amorphous SiO2 with 4.1 OH/nm², isopropoxodimethylaluminium adsorbed on a full inhibitor layer of bis(dimethylamino)dimethylsilane (bound by SiMe2(NMe2)2 + H* → SiC4H12N* + C2H7N; 2.1 per nm²), 1.45 nm² cell
functional: transition-state theory on optB88-vdW//r2SCAN+rVV10
remark: not checked against measurements; one patch of a glass that a learned potential made; the slab has a lower form; with estimated vibrations
Arrhenius parameter E_a of molecular desorption at 250 °C: 1.36 eV
log10 k_des (k_des in s⁻¹) for desorption of the intact molecule at 150 °C: 4.4
log10 k_des (k_des in s⁻¹) for desorption of the intact molecule at 250 °C: 7.5
log10 k_des (k_des in s⁻¹) for desorption of the intact molecule at 350 °C: 9.6